Calculated properties

Crystal, Case, Functional, ⁶⁹Ga nuclear quadrupole coupling eQV_zz/h [MHz], Site spin magnetisation (Voronoi-cell integration) [electrons]
hexagonal gallium(III) nitride, "N self-interstitial next to a Sc-for-Ga substitution (N_i–Sc_Ga), charge +1, spin 1, about Cs symmetry, nucleus: Ga with 4 N at 1.90 to 1.93 Å, 1.93 Å from the atom with the most spin", r2SCAN on HSE06 geometries, 40.2, 0.038